DFT results

We ran r2SCAN on a neutral native Ta interstitial in Br4 Cs2 F2 Ta1 (space group C2/m, No. 12) (36-site supercell) and found that its largest shift of a host atom is 1.143 Å.
When a neutral O vacancy in YAlO2S (space group P4mm) (40-atom cell) is calculated with HSE06, the largest shift of a host atom is 0.039 Å.
We ran r2SCAN on neutral O in an interstitial position in La2 Rh4 Sb3 Y1 (space group P-4m2, No. 115) (30-site supercell) and found that its largest shift of a host atom is 0.135 Å.
We ran r2SCAN on a neutral missing Si atom (site 2 of 6) in C1 Ge5 Si6 (space group Pm, No. 6) (24-site supercell) and found that its largest shift of a host atom is 0.502 Å.
When a neutral native Hf interstitial in Hf1 Pt3 Si4 Y2 (space group P-4m2, No. 115) (30-site supercell) is calculated with r2SCAN, the largest shift of a host atom is 0.952 Å.
We ran r2SCAN+D3(BJ) on neutral Cu in an interstitial position in Pt2 Se10 Ta2 Zr1 (space group P3m1, No. 156) (45-site supercell) and found that its largest shift of a host atom is 0.529 Å.
When neutral Cu in an interstitial position in Cd2 S6 Te1 Zn5 (space group R3m, No. 160) (42-site supercell) is calculated with r2SCAN, the largest shift of a host atom is 0.210 Å.
When a neutral Al vacancy (next to 1 N) in Ga4Al3N3P4 (space group Cm) (42-atom cell) is calculated with r2SCAN, the largest shift of a host atom is 0.358 Å.
When a neutral native Te interstitial in Pt1 S2 Sn1 Te2 (space group Pm, No. 6) (24-site supercell) is calculated with r2SCAN+D3(BJ), the largest shift of a host atom is 2.158 Å.
We ran r2SCAN on neutral B in an interstitial position in Al8 Y1 Zr3 (space group R3m, No. 160) (36-site supercell) and found that its largest shift of a host atom is 0.450 Å.
When a neutral native C interstitial in C1 Hf1 S1 Zr1 (space group P-6m2, No. 187) (32-site supercell) is calculated with r2SCAN, the largest shift of a host atom is 0.631 Å.
We ran r2SCAN on a neutral native Zn interstitial in Al1 Mg6 Zn1 (space group C2/m, No. 12) (32-site supercell) and found that its largest shift of a host atom is 1.299 Å.